Compound; Case; Theory; Remark; Result
cyclo[C(C(CH)(CH2))CCHC(CH3)CHCH](ads) → cyclo[C(C(CH)(CH2))CCHC(CH2)CHCH](ads) + H(ads) on Ru(10-15); -; optB88-vdW//rev-vdW-DF2; not checked against measurements; reaction energy with each species adsorbed separately -0.34 eV
the reaction CCHCHCC* → CHCHC* + C2* on Mo(321); -; optB88-vdW//rev-vdW-DF2; not checked against measurements; reaction energy with each species adsorbed separately -0.28 eV
amorphous WO3 with 4.1 OH per nm² (a model of tungsten's native oxide); reaction O-H* + MoO2Cl2 → O-MoO2Cl* + HCl, 1.46 nm² cell; HSE06-D3(BJ)//r²SCAN+rVV10; "not checked against measurements; one patch of a glass that a learned potential made; other bonds change too"; "adsorbed-product state energy with respect to the isolated reactants -0.53 eV; reaction energy including product desorption, relative to the separated reactants -0.15 eV; desorption energy E_des of the gas-phase product 0.39 eV"
dissociation of adsorbed OH into H* and O* on Rh(111) at an O precoverage of 11.9 nm⁻²; slab area 1.01 × 10⁻¹⁴ cm² per cell; RPBE//rev-vdW-DF2; not checked against measurements; reaction energy with each species adsorbed separately 0.64 eV